[DFT (PBE)] Mg3PbS4 (space group Pm-3m, No. 221) (remark: doubtful: it includes the strain energy of another functional's geometry): enthalpy of mixing ΔH_mix from the Fm-3m end members PbS and MgS = 156.7 meV per atom
[PET-OMAD-S (machine-learned potential)] MgPb3S4 (space group Pm-3m, No. 221) (remark: doubtful: the cell and its end members may not have kept one structure): enthalpy of mixing ΔH_mix from the Fm-3m end members PbS and MgS = 102.6 meV per atom